- free pair of neutral helium and chlorine atoms, lowest electronic state found, classical scattering, repulsive part of the potential, He projectile on a stationary Cl target, lab-frame energy: scalar-relativistic r2SCAN (remark: not checked against measurements) −(1/N)(dE/dx)_n at E = 111 eV 22.8 eV Å², −(1/N)(dE/dx)_n at E = 334 eV 32.6 eV Å², −(1/N)(dE/dx)_n at E = 1113 eV 36.1 eV Å², −(1/N)(dE/dx)_n at E = 3339 eV 31.3 eV Å²
- Si:ZrO₂, tetragonal P42/nmc, 12.5% cation-site substitution, dopants ordered into adjacent cation planes in turn perpendicular to the polar-phase b axis, Zr₂₈Si₄O₆₄ cell at its equilibrium lattice parameters: HSE (remark: the same calculation in r2SCAN+rVV10 missed its lab check) εr^S (static, mean) 29.1, ε_min^S (static, smallest principal value) 23.7, intermediate principal value of the clamped static dielectric tensor 30.7, largest principal static dielectric constant at fixed strain 32.9
- wurtzite AlN (P6₃mc), substitutional Ge impurity at the N site (Ge(N)), charge +1, spin 1, about Cs symmetry, nucleus: N with 4 Al at 1.86 to 1.90 Å, 3.05 Å from the atom with the most spin, mean of 2 alike: HSE smallest-magnitude principal value of the ¹⁴N hyperfine tensor 6.07 MHz, principal component of A(¹⁴N) with the second-largest magnitude 6.12 MHz, largest-magnitude principal value of the ¹⁴N hyperfine tensor 12.8 MHz, core-polarization contribution to the ¹⁴N isotropic hyperfine coupling constant -2.04 MHz
- SiGe (F-43m) with B replacing 1.56% of the Ge atoms (3.7×10²⁰ cm⁻³), ordered alloy, periodically repeated neutral dopants, lattice constants fixed at the undoped r2SCAN values, no SOC: TASK on r2SCAN geometries (remark: not checked against measurements) calculated EC − EV of the undoped host 1.105 eV
- monoclinic HfO₂ (P2₁/c), substitutional F impurity at the O site (F(O)), charge -1, on the O site with 3 Hf at 2.04 to 2.14 Å, atom: F with 3 Hf at 2.16 to 2.26 Å and 6 O at 2.48 to 2.78 Å, part of the defect: r²SCAN F Bader charge q (ground state) -0.80 e
- bare Ru(0001) slab, O atom (in CO; bonded to C; one of 2 alike) of reacted Cr(CO)6 (split into C4CrO4 (on Ru) and 2 × CO (on Ru)), 0.99 nm⁻² coverage: RPBE ΔSCF on r2SCAN+rVV10 geometries (remark: not checked against measurements; other products may be lower) O 1s binding energy shift relative to O bonded to C in gas-phase Cr(CO)₆ (work function of the adsorbate-free surface added) -4.54 eV
- N(CH₃)₃/θ-CuAl₂(001) (Al-terminated): rev-vdW-DF2 (remark: this method missed its lab check) adsorption energy ΔE_ads (exothermic negative) -0.98 eV, formation energy relative to CH₄(g), NH₃(g) and H₂(g) 1.64 eV
- gaseous Zn(SMe), name: (methanethiolato)zinc: binary-encounter-Bethe (BEB) theory on Hartree-Fock orbitals with an ωB97M-V threshold (remark: not checked against measurements) Maxwellian electron-impact ionization rate coefficient at Te = 2 eV 7.5e-16 m³/s, Maxwellian electron-impact ionization rate coefficient at Te = 3 eV 4.4e-15 m³/s, Maxwellian electron-impact ionization rate coefficient at Te = 5 eV 2.1e-14 m³/s, Maxwellian electron-impact ionization rate coefficient at Te = 10 eV 8.8e-14 m³/s
- 4H-SiC(0001) with all surface Si atoms passivated by one OH each, etch step (*C)3Si(OH) + HF(g) + HF(g) → (*C)2SiF(OH) + *CH + HF(g) (HF breaking the Si-C back bond, with a second HF as the proton's relay), simulation cell of 0.98 nm²: rev-vdW-DF2//r2SCAN+rVV10 (remark: r2SCAN+rVV10 missed its lab check on barriers; on the hexagonally stacked one of this polytype's two terraces) activation energy from the adsorbed state 3.26 eV, TS energy relative to isolated reactants 2.29 eV, E(TS) − E(adsorbed products) 1.11 eV
- BCl3 adsorbed on TiN(111), with a full layer of O in the places of the next N, and H on one O in three, coverage 1.08 per nm², intact: r2SCAN+rVV10 (remark: an idealized termination) distortion energy of the surface on adsorption 0.85 eV, adsorbate preparation energy 2.32 eV, interaction energy between the distorted adsorbate and distorted surface -4.50 eV, ΔEc,nl on adsorption (nonlocal dispersion term) -0.42 eV, change in zero-point vibrational energy on adsorption 0.03 eV, ω_max of the adsorbate (harmonic) 858 cm^-1
- MgO (Fm-3m), in shear on (110) along [001], other stresses relaxed: GGA-PBEsol shear component of the Cauchy stress at an imposed shear strain of 21% 29.7 GPa, shear component of the Cauchy stress at an imposed shear strain of 24.5% 34.1 GPa, shear component of the Cauchy stress at an imposed shear strain of 28% 37.7 GPa
- zinc blende Al0.67Sc0.33N with compensating vacancies on 2.08% of the cation sites and compensating vacancies on 2.08% of the N sites, stress-free, one quasi-random Al31Sc16N47 cell: LDA (remark: not checked against measurements) energy referenced to the wurtzite polymorph 133.7 meV per formula unit